substitutional I at a top-layer Si site of the Si-terminated tetragonal MoSi2(112) surface, I moves off-site on relaxation by BEEF-vdW on rescaled rev-vdW-DF2 geometries (remark: the same calculation in rev-vdW-DF2 missed its lab check on pure metals) → substitution energy (I taken from gaseous HI minus ½ H2, Si returned to solid Si) -0.53 eV, segregation energy (from the like site 4.4 Å deep, negative if this site is favored) -4.57 eV
ruthenium in place of an tungsten atom in amorphous W4N, sample mean, one value per site by RPBE on r2SCAN geometries (remark: not checked against measurements; a learned potential made the glass) → substitution energy (against bulk Ru and bulk W) -0.12 eV
substitutional Ru at a top-layer Si site of the Si-terminated tetragonal WSi2(112) surface, Ru moves off-site on relaxation by rev-vdW-DF2 (remark: this method missed its lab check on pure metals) → substitution energy (Ru taken from solid Ru, Si returned to solid Si) 1.28 eV, segregation energy (from the like site 4.4 Å deep, negative if this site is favored) -1.11 eV
substitutional Mo on one Si site 5.6 Å below the Si-terminated ZrSi2(021) surface, axes c < a < b, Mo relaxes off the site by RPBE on rescaled rev-vdW-DF2 geometries (remark: the same calculation in rev-vdW-DF2 missed its lab check on pure metals) → substitution energy (Mo taken from solid Mo, Si returned to solid Si) 1.94 eV
substitutional In on one Si site 1.5 Å below the Si-terminated IrSi(011) surface, c > a > b cell setting by BEEF-vdW on rescaled rev-vdW-DF2 geometries (remark: the same calculation in rev-vdW-DF2 missed its lab check on pure metals; metastable, as the impurity lies lower away from the site) → substitution energy (In taken from gaseous InH3 minus 3/2 H2, Si returned to solid Si) 0.30 eV
O in place of one Ru atom 0.3 Å below the Ru(10-11) surface, O relaxes off the site by rev-vdW-DF2 (remark: this method missed its lab check on pure metals; metastable, as the impurity lies lower away from the site) → substitution energy (O taken from gaseous H2O minus H2, Ru returned to solid Ru) 0.76 eV, segregation energy (from the like site 4.4 Å deep, negative if this site is favored) -3.02 eV
W-doped Pt(111) (one substitutional dopant, site 2.3 Å below the surface) by r2SCAN+rVV10 on rescaled rev-vdW-DF2 geometries (remark: the same calculation in rev-vdW-DF2 missed its lab check on pure metals) → substitution energy (W taken from solid W, Pt returned to solid Pt) -2.13 eV
Si-terminated C54 TiSi2(111) slab with Sc substituted at one Si site 3.1 Å below the surface, unit cell with a < b < c by RPBE on rescaled rev-vdW-DF2 geometries (remark: the same calculation in rev-vdW-DF2 missed its lab check on pure metals; the clean surface is partly reconstructed) → substitution energy (Sc taken from solid Sc, Si returned to solid Si) 0.65 eV, segregation energy (from the like site 4.4 Å deep, negative if this site is favored) -0.36 eV
substitutional Pt at a lattice site 0.7 Å below the stepped Mo(321) surface by BEEF-vdW on rescaled rev-vdW-DF2 geometries (remark: the same calculation in rev-vdW-DF2 missed its lab check on pure metals) → substitution energy (Pt taken from solid Pt, Mo returned to solid Mo) -0.70 eV, segregation energy (from the like site 4.0 Å deep, negative if this site is favored) -1.04 eV
substitutional W on the Ni site 4.4 Å below the Ni-terminated δ-Ni2Si(100) surface, c > a > b cell setting by r2SCAN+rVV10 on rescaled rev-vdW-DF2 geometries (remark: the same calculation in rev-vdW-DF2 missed its lab check on pure metals; the clean slab may be magnetic) → substitution energy (W taken from solid W, Ni returned to ferromagnetic solid Ni) 1.70 eV
Cu substituting for one Co atom at a depth of 2.1 Å in Al/Co-terminated CoAl(110) by RPBE on rescaled rev-vdW-DF2 geometries (remark: the same calculation in rev-vdW-DF2 missed its lab check on pure metals) → substitution energy (Cu taken from solid Cu, Co returned to ferromagnetic solid Co) 0.57 eV, segregation energy (from the like site 4.1 Å deep, negative if this site is favored) -0.38 eV
P substituting for one Sc atom at a depth of 2.6 Å in Al/Sc-terminated Al3Sc(111), P moves off-site on relaxation by rev-vdW-DF2 (remark: this method missed its lab check on pure metals) → substitution energy (P taken from gaseous PH3 minus 3/2 H2, Sc returned to solid Sc) 1.72 eV, segregation energy (from the like site 4.9 Å deep, negative if this site is favored) -0.60 eV
Ni/Si-terminated NiSi(111) slab with Ir substituted for one of its top-layer Si atoms, lattice parameters b < a < c, Ir moves off the lattice site on relaxation by r2SCAN+rVV10 on rescaled rev-vdW-DF2 geometries (remark: the same calculation in rev-vdW-DF2 missed its lab check on pure metals; a host atom moved far off its site) → substitution energy (Ir taken from solid Ir, Si returned to solid Si) 1.19 eV, segregation energy (from the like site 4.9 Å deep, negative if this site is favored) -0.97 eV
one zirconium atom incorporated on the aluminum sublattice in the outermost plane of the aluminum-terminated (100) face of RuAl by BEEF-vdW on rescaled rev-vdW-DF2 geometries (remark: the same calculation in rev-vdW-DF2 missed its lab check on pure metals) → substitution energy (Zr taken from solid Zr, Al returned to solid Al) -0.07 eV, segregation energy (from the like site 5.8 Å deep, negative if this site is favored) -0.01 eV
P-doped Cu(111) (one substitutional P in the topmost layer) by RPBE on rescaled rev-vdW-DF2 geometries (remark: the same calculation in rev-vdW-DF2 missed its lab check on pure metals) → substitution energy (P taken from gaseous PH3 minus 3/2 H2, Cu returned to solid Cu) -0.45 eV, segregation energy (from the like site 4.1 Å deep, negative if this site is favored) -0.78 eV
As-doped Rh(111) (one substitutional dopant, site 4.3 Å below the surface) by BEEF-vdW on rescaled rev-vdW-DF2 geometries (remark: the same calculation in rev-vdW-DF2 missed its lab check on pure metals) → substitution energy (As taken from gaseous AsH3 minus 3/2 H2, Rh returned to solid Rh) -0.76 eV
substitutional Ru on one Al site 1.1 Å below the Al-terminated Al3Ti(110) surface by r2SCAN+rVV10 on rescaled rev-vdW-DF2 geometries (remark: the same calculation in rev-vdW-DF2 missed its lab check on pure metals) → substitution energy (Ru taken from solid Ru, Al returned to solid Al) 0.00 eV, segregation energy (from the like site 4.0 Å deep, negative if this site is favored) -0.82 eV
CsCl-type RuSi(110) slab with one Hf-for-Ru substitution 2.2 Å below its Ru/Si-terminated surface by r2SCAN+rVV10 on rescaled rev-vdW-DF2 geometries (remark: the same calculation in rev-vdW-DF2 missed its lab check on pure metals) → substitution energy (Hf taken from solid Hf, Ru returned to solid Ru) 1.10 eV, segregation energy (from the like site 4.2 Å deep, negative if this site is favored) -0.92 eV
Ti substituting for one Mo atom at a depth of 1.5 Å in Si-terminated Mo3Si(110) by rev-vdW-DF2 (remark: this method missed its lab check on pure metals) → substitution energy (Ti taken from solid Ti, Mo returned to solid Mo) -0.82 eV, segregation energy (from the like site 4.1 Å deep, negative if this site is favored) 0.03 eV
Ga in place of one Pd atom in the top plane of the Pd(111) surface by r2SCAN+rVV10 on rescaled rev-vdW-DF2 geometries (remark: the same calculation in rev-vdW-DF2 missed its lab check on pure metals) → substitution energy (Ga taken from gaseous GaH3 minus 3/2 H2, Pd returned to solid Pd) -3.87 eV, segregation energy (from the like site 4.5 Å deep, negative if this site is favored) -0.11 eV
Ru_Ni defect at a site 1.7 Å under the (100) surface of ferromagnetically ordered Ni by r2SCAN+rVV10 on rescaled rev-vdW-DF2 geometries (remark: the same calculation in rev-vdW-DF2 missed its lab check on pure metals) → substitution energy (Ru taken from solid Ru, Ni returned to ferromagnetic solid Ni) 0.41 eV, segregation energy (from the like site 5.2 Å deep, negative if this site is favored) -0.01 eV
one oxygen atom incorporated on the aluminum sublattice in the outermost plane of the aluminum-terminated (110) face of Al3Ta, O moves off-site on relaxation by BEEF-vdW on rescaled rev-vdW-DF2 geometries (remark: the same calculation in rev-vdW-DF2 missed its lab check on pure metals) → substitution energy (O taken from gaseous H2O minus H2, Al returned to solid Al) 0.29 eV, segregation energy (from the like site 5.3 Å deep, negative if this site is favored) -2.26 eV
ruthenium in place of an titanium atom in amorphous TiN, sample mean, one value per site by r2SCAN meta-GGA (remark: not checked against measurements; a learned potential made the glass) → substitution energy (against bulk Ru and bulk Ti) 2.86 eV
Ta-doped Nb(110) (one substitutional Ta in the topmost layer) by rev-vdW-DF2 (remark: this method missed its lab check on pure metals) → substitution energy (Ta taken from solid Ta, Nb returned to solid Nb) 0.15 eV, segregation energy (from the like site 4.6 Å deep, negative if this site is favored) 0.17 eV
Sc-doped Ir(111) (one substitutional dopant, site 2.2 Å below the surface) by RPBE on rescaled rev-vdW-DF2 geometries (remark: the same calculation in rev-vdW-DF2 missed its lab check on pure metals) → substitution energy (Sc taken from solid Sc, Ir returned to solid Ir) -2.55 eV, segregation energy (from the like site 4.4 Å deep, negative if this site is favored) -0.64 eV
substitutional C at the Al site 4.2 Å below the Al/Ni-terminated NiAl(110) surface, C moves off-site on relaxation by BEEF-vdW on rescaled rev-vdW-DF2 geometries (remark: the same calculation in rev-vdW-DF2 missed its lab check on pure metals; metastable, as a structure with a displaced host atom lies lower) → substitution energy (C taken from gaseous CH4 minus 2 H2, Al returned to solid Al) 5.48 eV
substitutional I on one Si site 0.4 Å below the Si-terminated TaSi2(10-12) surface, I moves off-site on relaxation by RPBE on rescaled rev-vdW-DF2 geometries (remark: the same calculation in rev-vdW-DF2 missed its lab check on pure metals) → substitution energy (I taken from gaseous HI minus ½ H2, Si returned to solid Si) -0.73 eV, segregation energy (from the like site 4.2 Å deep, negative if this site is favored) -5.06 eV
iridium in place of an tantalum atom in amorphous Ta36Si14N50, sample mean, one value per site by PBEsol on r2SCAN geometries (remark: not checked against measurements; a learned potential made the glass; only 1 site gave a value) → substitution energy (against bulk Ir and bulk Ta) 1.63 eV
Al/Rh-terminated (110) face of RhAl with one iodine atom substituted at a top-layer aluminum site, I moves off-site on relaxation by RPBE on rescaled rev-vdW-DF2 geometries (remark: the same calculation in rev-vdW-DF2 missed its lab check on pure metals) → substitution energy (I taken from gaseous HI minus ½ H2, Al returned to solid Al) 1.02 eV, segregation energy (from the like site 4.3 Å deep, negative if this site is favored) -5.52 eV
As_Rh in RhSi(011) (structure type MnP, Si termination, depth 0.5 Å), lattice parameters b < a < c, As moves off the lattice site on relaxation by rev-vdW-DF2 (remark: this method missed its lab check on pure metals; metastable, as the impurity lies lower away from the site) → substitution energy (As taken from gaseous AsH3 minus 3/2 H2, Rh returned to solid Rh) 0.71 eV
aluminum in place of an tungsten atom in amorphous WSi2, sample mean, one value per site by PBEsol on r2SCAN geometries (remark: not checked against measurements; a learned potential made the glass) → substitution energy (against bulk Al and bulk W) 1.00 eV
substitutional Al on one Si site 3.0 Å below the Si-terminated NiSi2(111) surface by r2SCAN+rVV10 on rescaled rev-vdW-DF2 geometries (remark: the same calculation in rev-vdW-DF2 missed its lab check on pure metals) → substitution energy (Al taken from solid Al, Si returned to solid Si) -0.88 eV, segregation energy (from the like site 4.6 Å deep, negative if this site is favored) -0.02 eV